Task: estimate the r²SCAN result for As1 Ba1 Y1 (I4/mmm).
Answer: ρ 5.320 g/cm³, average nearest-neighbor distance 3.204 Å, cell parameter a 4.671 Å, unit-cell parameter c 17.23 Å and mean distance between the arsenic site and the 9 closest atoms 3.304 Å

Q: What does r²SCAN give for As2 Cd1 Sn1 (Pmm2)?
A: The ρ is 5.575 g/cm³ and the average nearest-neighbor distance is 2.639 Å.
Experimentally, As2 Cd1 Sn1 (chalcopyrite, I-42d) has a density of 5.72 g/cm³.

Q: What does PBEsol give for Ta3Ni5 (Cmmm)?
A: The ρ is 13.37 g/cm³, the average nearest-neighbor distance is 2.570 Å, the cell parameter a is 7.458 Å, the lattice constant b is 7.706 Å, the unit-cell parameter c is 3.616 Å and the mean distance between the nickel site and the 12 closest atoms is 2.633 Å.

Q: What does HSE06 give for Cu2 Mg1 O4 Ti1 (I4̄)?
A: The ρ is 4.511 g/cm³, the average nearest-neighbor distance is 1.910 Å, the cell parameter a is 4.602 Å, the unit-cell parameter c is 9.151 Å and the mean distance between the oxygen site and the 4 closest atoms is 1.995 Å.

Task: estimate the r²SCAN result for Ag4 Mg1 Pd4 (I4/mmm).
Answer: ρ 10.13 g/cm³, average nearest-neighbor distance 2.796 Å, cell parameter a 8.407 Å, unit-cell parameter c 4.091 Å and mean distance between the silver site and the 12 closest atoms 2.833 Å

Task: estimate the HSE06 result for ZnCd3S4 (I-42m).
Answer: ρ 4.589 g/cm³, average nearest-neighbor distance 2.432 Å, cell parameter a 5.775 Å, unit-cell parameter c 11.52 Å and mean distance between the zinc site and the 4 closest atoms 2.363 Å

Q: What does r²SCAN give for Al3 Ru1 (P6₃/mmc)?
A: The ρ is 4.963 g/cm³, the average nearest-neighbor distance is 2.521 Å, the cell parameter a is 4.206 Å, the unit-cell parameter c is 7.950 Å and the mean distance between the ruthenium site and the 11 closest atoms is 2.656 Å.

Q: What does PBEsol give for Ge1 In1 Li1 S4 (I4̄)?
A: The ρ is 3.278 g/cm³, the average nearest-neighbor distance is 2.286 Å, the cell parameter a is 5.805 Å, the unit-cell parameter c is 9.698 Å and the mean distance between the lithium site and the 4 closest atoms is 2.430 Å.

Task: estimate the r²SCAN result for MgCdRh8Zn4Si2 (I4/mmm).
Answer: ρ 9.773 g/cm³, average nearest-neighbor distance 2.563 Å, cell parameter a 5.952 Å, unit-cell parameter c 12.26 Å and mean distance between the silicon site and the 8 closest atoms 2.533 Å

Task: estimate the r²SCAN result for Co4 Mo1 Sc3 (P4/mmm).
Answer: ρ 6.449 g/cm³, average nearest-neighbor distance 2.651 Å, cell parameter a 3.096 Å, unit-cell parameter c 12.53 Å and mean distance between the molybdenum site and the 8 closest atoms 2.590 Å

Q: What does HSE06 give for Be1 Pb4 S3 Se2 (I4/mmm)?
A: The ρ is 6.653 g/cm³, the average nearest-neighbor distance is 2.501 Å, the cell parameter a is 4.263 Å, the unit-cell parameter c is 30.00 Å and the mean distance between the beryllium site and the 2 closest atoms is 2.042 Å.

Q: What does r²SCAN give for As6 Cu6 Hf2 Ti1 (P3̄1m)?
A: The ρ is 8.232 g/cm³, the average nearest-neighbor distance is 2.459 Å, the cell parameter a is 6.743 Å, the unit-cell parameter c is 6.329 Å and the mean distance between the titanium site and the 6 closest atoms is 2.676 Å.